## a-InGaZnO4 (cooling rate 270 K/ps), O atom (bonded to 2 In and 2 Zn at 1.98 to 2.18 Å), undefected host, quenched structure no. 7
r2SCAN with semicore states results
remark: such values missed their lab check; a learned potential made the glass
¹⁷O C_Q: 1.90 MHz